DFT results

Crystal, Symmetry, System, Method, Remark, "Ea for diffusion, equilibrium cv, Os-rich [eV]", "Ea for diffusion, equilibrium cv, Al-rich [eV]"
cubic OsAl, Pm-3m, "calcium diffusion via vacancies, Al sublattice, paired with V_Al, rich limits at the elemental references or the onset of spontaneous vacancy formation, other compounds not considered", optB86b-vdW on r2SCAN geometries, the same calculation in r2SCAN missed its lab check; an upper bound; diffusion in real samples may be far faster, 5.65, 6.39